DFT results

Crystal & System & Method & Result \\
\hline
an intermediate of the gas-phase ligand exchange Ti(N(CH3)2)3Cp + AlH3 → TiH(N(CH3)2)3 + AlH2Cp & singlet, with both the old and the new bonds & ωB97X-D3(BJ) & Al-C distance (bond that the reaction forms) 2.08 Å; Al-C Mayer bond order (bond that the reaction forms) 0.91 \\
isolated-molecule (gas-phase) reaction Al(CH$_{3}$CH(CH$_{3}$)O)(CH$_{3}$O)(CH$_{3}$) + CH$_{3}$OH → Al(CH$_{3}$CH(CH$_{3}$)O)(CH$_{3}$O)$_{2}$ + CH$_{4}$ & - & ωB97X-D3(BJ) & Al-C distance (reacting bond in the first reactant) 1.94 Å; Al-C Mayer bond order (reacting bond in the first reactant) 1.12; Hirshfeld charge on the Al in the first reactant 0.64 e; H-O distance (reacting bond in the second reactant) 0.96 Å; H-O Mayer bond order (reacting bond in the second reactant) 0.98 \\
the reactant complex of the gas-phase ligand exchange AlH(C2H5)2 + AlH3 → AlH2(C2H5) + AlH2(C2H5) & singlet & ωB97X-D3(BJ) & Al-C distance (bond that the reaction forms) 3.86 Å; Al-C Mayer bond order (bond that the reaction forms) 0.00 \\